Computed values

r2SCAN+D3(BJ)-ATM predicts that aluminum phosphide [P4$_2$/mnm] (biaxial ε$_∥$ = -1.5%, (100) plane) (remark: without LO-TO splitting) has a highest zone-center phonon of 480 cm⁻¹.
DFT (PBEsol) predicts that ZnSi [P2$_1$/m] has a formation energy of 0.21 eV per atom.
r2SCAN+D3(BJ) gives BiSbTe [C2/m] (external pressure of 1 GPa) a density of states within about 0.2 eV of the Fermi level of 0.131 states/eV per atom.
DFT (PBEsol) gives BaMgTl$_3$ [I-4m2] a bulk modulus of 34 GPa.
hybrid DFT (HSE06) predicts that Ca$_2$ZrSnN$_4$ [P2/m] (external pressure of 4 GPa) has a volume of 12.8 Å³ per atom.
DFT (r2SCAN) gives LaPtGe$_3$ [I4mm] (+1.5% [001] uniaxial strain) a volume of 20.4 Å³ per atom.
DFT (PBEsol) gives Ti$_3$VC$_4$ [Pm-3m] a density of states within about 0.4 eV of the Fermi level of 0.303 states/eV per atom, a shear modulus (Hill average) of 200.7 GPa, a Young's modulus (Hill average) of 486.2 GPa, a highest zone-centre vibration of the computed cell of 622.4 cm⁻¹, a Poisson's ratio (Hill average) of 0.211 and a longitudinal speed of sound in a polycrystal of 10.21 km/s.
Measurements on CaV2O6 (C2/m) find a formation enthalpy of -2330 kJ/mol (298 K). WC gives calcium metavanadate [C2/m] (remark: doubtful: it includes the strain energy of another functional's geometry) a formation energy of -2.60 eV per atom.
hybrid DFT (HSE06) predicts that NaTlS [P3m1] (remark: doubtful: it includes the strain energy of another functional's geometry) has a formation energy of -0.70 eV per atom.
DFT (PBEsol) gives magnesium pyrovanadate [C2/m] a transverse speed of sound in a polycrystal of 3.626 km/s and an elastic Debye temperature of 528.0 K.
mTASK predicts that Ag2In2SeSTe2 [P1] has a hole mass (harmonic mean over directions) of 0.305 m_e.
PET-MAD-S 1.6 (machine-learned potential) gives tetragonal Fr2SbIBr4 [I4mm, #107] a bulk modulus of 12 GPa.
DFT (r2SCAN) gives LaHfC [Pmmn] (remark: doubtful) a phonon-limited resistivity at 300 K of 66.8 μΩ cm.
rVV10 predicts that Ti$_3$S$_2$Se$_4$ [P-3m1] has a formation energy of -1.20 eV per atom.
hybrid DFT (HSE06) predicts that In$_2$Al$_2$AsSb$_3$ [P-4m2] has an elastic constant C13 of 39.57 GPa, an elastic constant C33 of 80.65 GPa, an elastic constant C44 of 37.62 GPa, a Poisson's ratio (Hill average) of 0.266, a Vickers hardness (empirical estimate) of 4.456 GPa and a longitudinal speed of sound in a polycrystal of 4.334 km/s.
PET-MAD-S 1.6 (machine-learned potential) predicts that YNiIn [P-62m] (remark: without LO-TO splitting) has a highest zone-center phonon of 202 cm⁻¹.
hybrid DFT (HSE06) predicts that ZrRuFeSn [F-43m] has a calculated band gap of 1.28 eV.
PET-MAD-S 1.6 (machine-learned potential) predicts that HfRu$_2$Sb [P4/mmm] has a formation energy of -0.46 eV per atom.
DFT (PBEsol) predicts that D019 WCo3 [P63/mmc] (+1.5% biaxial strain in the (10-10) plane) has a lowest optical phonon at the zone centre (negative if imaginary) of 104.0 cm⁻¹.
r2SCAN+D3(BJ) predicts that ScZr2ZnCu2Al3 [Amm2] has a density of states within about 0.2 eV of the Fermi level of 0.339 states/eV per atom.
DFT-LDA gives KLaO$_2$ [P6$_3$/mmc] an electron effective mass of 0.94 electron masses.
hybrid DFT (HSE06) predicts that ThCdNAs [R-3m] (+1.5% strain along the [11-20] axis, no transverse cell relaxation) (remark: without LO-TO splitting) has a highest zone-center phonon of 557 cm⁻¹.
PET-OMAD-S (machine-learned potential) predicts that In3GaSb4 [P-4m2] (remark: without LO-TO splitting) has a highest zone-center phonon of 198 cm⁻¹.
DFT (r2SCAN) gives HfCoCuAl [Pmm2] a density of states within about 0.2 eV of the Fermi level of 0.625 states/eV per atom, a mean Fermi velocity of 3.748 10⁵ m/s, a Drude plasma energy (mean over directions) of 4.458 eV and a resistivity times mean free path, ρλ (mean over directions) of 11.14 10⁻¹⁶ Ω m².
SOGGA predicts that TaCoCuAl [Pmm2] has a density of states within about 0.2 eV of the Fermi level of 0.687 states/eV per atom and a mean Fermi velocity of 3.142 10⁵ m/s.
PET-OMAD-S (machine-learned potential) gives ZnSnTe$_2$ [R-3m] a bulk modulus of 50 GPa.
MACE-MPA-0 (machine-learned potential) predicts that SrMgAg2 [R-3m] has a shear modulus (Hill average) of 16.73 GPa, a Young's modulus (Hill average) of 42.13 GPa, an elastic constant C11 of 67.16 GPa, an elastic constant C12 of 26.20 GPa, an elastic constant C13 of 14.63 GPa and an elastic constant C33 of 35.21 GPa.
r2SCANh gives Cd$_2$OSe [P3m1] (external pressure of 1 GPa) a volume of 21.6 Å³ per atom.
DFT (r2SCAN) predicts that SnTaNbSO5 [Cm] has an electron effective mass of 1.04 electron masses.
N12-SX gives strontium aluminum niobate [Fm-3m] a volume of 11.7 Å³ per atom.
PET-OMat-S (machine-learned potential) gives Ba$_2$Eu$_2$InGa$_3$Al$_4$ [I4mm] a shear modulus (Hill average) of 20.44 GPa, a Young's modulus (Hill average) of 50.38 GPa, an elastic constant C11 of 74.13 GPa, an elastic constant C12 of 11.25 GPa, an elastic constant C13 of 19.60 GPa and an elastic constant C33 of 40.61 GPa.
MACE-MPA-0 (machine-learned potential) predicts that orthorhombic Y4Ag3AuTe2 [Imm2, #44] has a shear modulus (Hill average) of 22.27 GPa, a Young's modulus (Hill average) of 59.60 GPa, a highest zone-centre vibration of the computed cell of 200.2 cm⁻¹, an energy of mixing from Y2Ag2Te and Y2Au2Te in the P-6m2 structure of -9.763 meV/atom, a Poisson's ratio (Hill average) of 0.338 and a longitudinal speed of sound in a polycrystal of 3.615 km/s.